Calculated properties

Within r²SCAN+rVV10, (NH4)2MoO4 in C2/m is found to have a stiffness coefficient c44 of 3.5 GPa, a stiffness coefficient c55 of 15.6 GPa, a stiffness coefficient c66 of 2.2 GPa, a stiffness coefficient c15 of 7.8 GPa, a stiffness coefficient c25 of 7.8 GPa and a stiffness coefficient c35 of 10.0 GPa.
Within r²SCAN, tetragonal SrCoRuSi₂ (strontium cobalt ruthenium silicide) in I4̄m2, tetragonal is found to have a stiffness coefficient c11 of 217 GPa, a stiffness coefficient c12 of 75.5 GPa, a stiffness coefficient c13 of 43.6 GPa, a stiffness coefficient c33 of 82.1 GPa, a stiffness coefficient c44 of 72.9 GPa and a stiffness coefficient c66 of 98.4 GPa.
Within r²SCAN+U, V5W3O20 in P-1 is found to have a stiffness coefficient c45 of -0.1 GPa, a stiffness coefficient c46 of -0.6 GPa and a stiffness coefficient c56 of 0.0 GPa.
La3NiRh2InSn2 in Amm2 was studied in r²SCAN, where its stiffness coefficient c44 equals 30.3 GPa, its stiffness coefficient c55 equals 45.0 GPa and its stiffness coefficient c66 equals 42.1 GPa.
monoclinic intermetallic Ba₂PtBi₂ in C2/m, monoclinic was studied in r²SCAN+rVV10, where its stiffness coefficient c44 equals 22.7 GPa, its stiffness coefficient c55 equals 12.9 GPa, its stiffness coefficient c66 equals 18.3 GPa, its stiffness coefficient c15 equals -2.3 GPa, its stiffness coefficient c25 equals 0.8 GPa and its stiffness coefficient c35 equals 2.4 GPa.
Within r²SCAN+rVV10, monoclinic ScZr₂Te₄ (scandium zirconium telluride) in C2/m, monoclinic is found to have a stiffness coefficient c46 of 8.1 GPa.
orthorhombic intermetallic SmCoGa₄ in Cmcm, orthorhombic was studied in r²SCAN, where its stiffness coefficient c44 equals 47.4 GPa, its stiffness coefficient c55 equals 72.0 GPa and its stiffness coefficient c66 equals 54.7 GPa.
Within r²SCAN+rVV10, triclinic C₂₄H₂₄MnN₆O₈S₂ in P1̄, triclinic is found to have a stiffness coefficient c11 of 30.7 GPa, a stiffness coefficient c12 of 18.4 GPa, a stiffness coefficient c13 of 28.6 GPa, a stiffness coefficient c22 of 31.1 GPa, a stiffness coefficient c23 of 15.7 GPa and a stiffness coefficient c33 of 112 GPa.
Within r²SCAN, orthorhombic Ca₄GaSi₃ (calcium gallium silicide) in Pmm2, orthorhombic is found to have a stiffness coefficient c11 of 120 GPa, a stiffness coefficient c12 of 27.0 GPa, a stiffness coefficient c13 of 25.5 GPa, a stiffness coefficient c22 of 100 GPa, a stiffness coefficient c23 of 24.9 GPa and a stiffness coefficient c33 of 101 GPa.
Within r²SCAN, monoclinic intermetallic Au₇Al₅ in C2/m, monoclinic is found to have a stiffness coefficient c44 of 25.1 GPa, a stiffness coefficient c55 of 19.8 GPa, a stiffness coefficient c66 of 41.7 GPa, a stiffness coefficient c15 of -0.5 GPa, a stiffness coefficient c25 of 9.3 GPa and a stiffness coefficient c35 of 13.1 GPa.
Y6Ge2AsS3 in C2/m was studied in r²SCAN, where its stiffness coefficient c11 equals 175 GPa, its stiffness coefficient c12 equals 32.7 GPa, its stiffness coefficient c13 equals 30.6 GPa, its stiffness coefficient c22 equals 148 GPa, its stiffness coefficient c23 equals 60.5 GPa and its stiffness coefficient c33 equals 148 GPa.
W2Ir3B5 in Imm2 was studied in r²SCAN, where its stiffness coefficient c44 equals 202 GPa, its stiffness coefficient c55 equals 170 GPa and its stiffness coefficient c66 equals 194 GPa.
Within r²SCAN+rVV10, monoclinic Cu₂SiTe₃ in Cc, monoclinic is found to have a stiffness coefficient c11 of 110 GPa, a stiffness coefficient c12 of 41.2 GPa, a stiffness coefficient c13 of 35.2 GPa, a stiffness coefficient c22 of 110 GPa, a stiffness coefficient c23 of 36.3 GPa and a stiffness coefficient c33 of 109 GPa.
monoclinic AgZnAsS₃ in Cc, monoclinic was studied in r²SCAN, where its stiffness coefficient c44 equals 19.2 GPa, its stiffness coefficient c55 equals 18.5 GPa, its stiffness coefficient c66 equals 29.5 GPa, its stiffness coefficient c15 equals 2.6 GPa, its stiffness coefficient c25 equals -7.1 GPa and its stiffness coefficient c35 equals -8.4 GPa.
orthorhombic Sr₄Pt₃Ge (strontium platinum germanide) in Pmm2, orthorhombic was studied in r²SCAN, where its stiffness coefficient c44 equals 22.6 GPa, its stiffness coefficient c55 equals 25.5 GPa and its stiffness coefficient c66 equals 19.9 GPa.
tetragonal SrCoRuP₂ (strontium cobalt ruthenium phosphide) in I4̄m2, tetragonal was studied in r²SCAN, where its stiffness coefficient c11 equals 235 GPa, its stiffness coefficient c12 equals 83.4 GPa, its stiffness coefficient c13 equals 56.5 GPa, its stiffness coefficient c33 equals 118 GPa, its stiffness coefficient c44 equals 33.7 GPa and its stiffness coefficient c66 equals 111 GPa.
tetragonal intermetallic Rh₄CuGa₅ in P4/mmm, tetragonal was studied in r²SCAN, where its stiffness coefficient c11 equals 277 GPa, its stiffness coefficient c12 equals 147 GPa, its stiffness coefficient c13 equals 148 GPa, its stiffness coefficient c33 equals 254 GPa, its stiffness coefficient c44 equals 77.9 GPa and its stiffness coefficient c66 equals 69.2 GPa.
Within r²SCAN+rVV10, triclinic C₁₂H₁₂BiCl₃N₂ in P1̄, triclinic is found to have a stiffness coefficient c45 of 0.7 GPa, a stiffness coefficient c46 of 0.5 GPa and a stiffness coefficient c56 of -0.5 GPa.
Within r²SCAN+U, Co3Cr(PO4)4 in Pm is found to have a stiffness coefficient c44 of 62.9 GPa, a stiffness coefficient c55 of 57.7 GPa, a stiffness coefficient c66 of 54.5 GPa, a stiffness coefficient c15 of 0.8 GPa, a stiffness coefficient c25 of 4.1 GPa and a stiffness coefficient c35 of -0.9 GPa.
MgGa8Al2 in P-1 was studied in r²SCAN, where its stiffness coefficient c44 equals 9.3 GPa, its stiffness coefficient c55 equals 18.1 GPa, its stiffness coefficient c66 equals 16.6 GPa, its stiffness coefficient c14 equals -3.6 GPa, its stiffness coefficient c15 equals 1.9 GPa and its stiffness coefficient c16 equals 0.0 GPa.
Within r²SCAN, monoclinic intermetallic Hf₂PdPtSn₂ in Pm, monoclinic is found to have a stiffness coefficient c44 of 63.6 GPa, a stiffness coefficient c55 of 63.6 GPa, a stiffness coefficient c66 of 71.1 GPa, a stiffness coefficient c15 of -10.5 GPa, a stiffness coefficient c25 of 10.4 GPa and a stiffness coefficient c35 of 0.0 GPa.
Within r²SCAN, tetragonal La₂Pd₄Ge₃Sb in P4̄m2, tetragonal is found to have a stiffness coefficient c11 of 148 GPa, a stiffness coefficient c12 of 75.2 GPa, a stiffness coefficient c13 of 100 GPa, a stiffness coefficient c33 of 146 GPa, a stiffness coefficient c44 of 30.7 GPa and a stiffness coefficient c66 of 30.4 GPa.
orthorhombic Ir₄CuB₃ (iridium copper boride) in Pmmm, orthorhombic was studied in r²SCAN, where its stiffness coefficient c11 equals 582 GPa, its stiffness coefficient c12 equals 166 GPa, its stiffness coefficient c13 equals 183 GPa, its stiffness coefficient c22 equals 522 GPa, its stiffness coefficient c23 equals 197 GPa and its stiffness coefficient c33 equals 375 GPa.
Within r²SCAN+U, orthorhombic W₃O₇F in Cmmm, orthorhombic is found to have a stiffness coefficient c44 of 65.2 GPa, a stiffness coefficient c55 of 68.1 GPa and a stiffness coefficient c66 of 143 GPa.